Computed values

Compound & Case & Theory & Remark & Result \\
\hline
adsorbate-free Ti(0001) & reaction SiMe3(NMe2) → SiMe3* + NMe2* (dissociative adsorption), A = 1.19 nm² per surface cell & r2SCAN+rVV10 & may bind too weakly, as it quenches the slab's magnetism in r2SCAN+rVV10; r2SCAN+rVV10's magnetism here may be an artefact & zero-point vibrational contribution to ΔE_ads in the pre-reaction state -0.02 eV \\
H/Si(110) surface, H-covered everywhere but the reaction site & reaction Ge2H6(g) → GeH3* + GeH3* (dissociative adsorption) at two top atoms that face each other across a trough (bare Si and bare Si), A = 1.25 nm² per surface cell & r2SCAN+rVV10 & - & zero-point vibrational contribution to ΔE_ads in the pre-reaction state 0.01 eV; zero-point energy correction to the reaction energy from the separated reactants to the product 0.06 eV \\
Ge(110) with a single hydrogen atom chemisorbed on each first-layer germanium atom & etch step (*Ge)(*GeH)2Ge• + Br2(g) → (*Ge)(*GeH)2GeBr + Br(g) (the dangling bond taking Br from Br2), simulation cell of 1.36 nm² & r2SCAN+rVV10 & without the halogen atom's spin-orbit coupling & vibrational zero-point correction to ΔE_ads of the unreacted molecule 0.01 eV; change in zero-point energy from isolated reactants to isolated products 0.01 eV \\
unpassivated TiN(100) surface & reaction SiMe3(NHSiMe3) → SiMe3* + NHSiMe3* (dissociative adsorption), A = 1.16 nm² per surface cell & r2SCAN+rVV10 & its electronic state is in doubt & zero-point vibrational contribution to ΔE_ads in the pre-reaction state 0.00 eV; zero-point energy correction to the reaction energy from the separated reactants to the product -0.02 eV \\
hydroxylated α-Al₂O₃(0001), with 15.3 bridging OH per nm² & reaction O-H* + AlMe2Cl → O-AlMe2* + HCl (first ligand exchange), in-plane supercell area of 1.37 nm² & r2SCAN+rVV10 & - & ΔZPE_ads (pre-reaction state) 0.08 eV; zero-point vibrational energy (ZPVE) correction to the energy of reaction, from separated reactants to separated products -0.10 eV \\
(10-14) MgCl₂ & ligand transfer Cl* + Ga(CH3)3 → CH3* + GaCl(CH3)2, which hands CH3 to a top Mg atom (originally bonded to 5 Cl), surface area of 1.56 nm² per cell & r2SCAN+rVV10 & - & change in zero-point energy on adsorption, before reaction 0.05 eV; change in zero-point energy from the separated reactants to the separated products 0.00 eV \\
β-Si₃N₄(0001) with NH₂ at 6.0 × 10¹⁴ cm⁻² and NH at 6.0 × 10¹⁴ cm⁻² & reaction N-H* + ScCp3 → N-Sc(C5H5)2* + CpH (first ligand exchange), in-plane supercell area of 1.50 nm² & r2SCAN+rVV10 & a ligand has slipped in that state & ΔZPE_ads (pre-reaction state) -0.01 eV \\
α-cristobalite SiO₂(101) at a hydroxyl coverage of 4.9 nm⁻² (one OH per silanol Si) & reaction Ga-O-H* + Ti(OMe)4 → Ga-O-Ti(OMe)3* + MeOH (next cycle's ligand exchange; following O-H* + GaMe3 → O-GaMe2* + CH4 and then O-GaMe2* + H2O → O-GaMe(OH)* + CH4 and then O-GaMe(OH)* + H2O → O-Ga(OH)2* + CH4; the grafted Ga is bonded to one O and one OH of the surface), in-plane supercell area of 1.63 nm² & r2SCAN+rVV10 & includes a rearrangement of the surface; other bonds change too; the reference surface relaxed to a lower form; the starting fragment isn't quite the equation's & ΔZPE_ads (pre-reaction state) 0.02 eV \\
Si₀.₅Ge₀.₅(100)-(2×1):H surface (one H per dimer atom) & reaction Si-H* + SiH2(NEt2)2 → Si-SiH2(NEt2)* + HNEt2 (ligand exchange on a hydrogen-ended surface), A = 1.22 nm² per surface cell & r2SCAN+rVV10 & one random arrangement of the alloy & zero-point vibrational contribution to ΔE_ads in the pre-reaction state 0.01 eV; zero-point correction to ΔE_rxn, from the separated reactants to the separated products 0.07 eV \\
amorphous InGaZnO₄ surface with an OH density of 6.9 nm⁻² & reaction O-SiH2Cl* + H2O → O-SiH2(OH)* + HCl (co-reactant's ligand exchange; following O-H* + SiH2Cl2 → O-SiH2Cl* + HCl; the grafted Si is bonded to one O of the surface), A = 1.16 nm² per surface cell & r2SCAN+rVV10 & one patch of a glass that a learned potential made & zero-point vibrational contribution to ΔE_ads in the pre-reaction state 0.12 eV \\
adsorbate-free Co(0001) & reaction CCTBA → CO* + C11H10Co2O5* (dissociative adsorption), A = 0.84 nm² per surface cell & r2SCAN+rVV10 & - & zero-point vibrational contribution to ΔE_ads in the pre-reaction state -0.11 eV; zero-point energy correction to the reaction energy from the separated reactants to the product -0.12 eV \\
bare wurtzite ZnO(10-10) & reaction SiH(NMe2)3 → SiH(NMe2)2* + NMe2* (dissociative adsorption), 1.34 nm² cell & r2SCAN+rVV10 & - & zero-point vibrational contribution to ΔE_ads in the pre-reaction state -0.02 eV; zero-point energy correction to the reaction energy from the separated reactants to the product -0.04 eV \\
(10-10) LaCl₃ & ligand transfer Cl* + HI → I* + HCl, which hands I to a top La atom (originally bonded to 8 Cl), surface area of 1.96 nm² per cell & r2SCAN+rVV10 & - & change in zero-point energy on adsorption, before reaction 0.03 eV; change in zero-point energy from the separated reactants to the separated products 0.02 eV \\
(2×1)-reconstructed diamond(100), dimer atoms each terminated by one H & etch step (*C)2(*CH)CH + H2O(g) → (*C)2CH(OH) + *CH2 (H2O breaking the C-C dimer bond), simulation cell of 1.01 nm² & r2SCAN+rVV10 & - & vibrational zero-point correction to ΔE_ads of the unreacted molecule 0.02 eV; ZPE correction to the reaction energy (separated reactants → product) 0.21 eV \\